Calculated properties

Within GGA-PBEsol, PPtY2 (Amm2) is found to have an energy of formation of -1.36 eV/atom. Cu2MgO4Si (C2/m) was studied in GGA-PBEsol, where its energy of formation equals -1.87 eV/atom. Within SevenNet-l3i5 (machine-learned potential), C2Si2Ta3V (Pm) is found to have an energy of formation of -0.54 eV/atom. Within LDA, InNa3O6Tl2 (C2/m) (remark: doubtful: it includes the strain energy of another functional's geometry) is found to have an energy of formation of -1.57 eV/atom.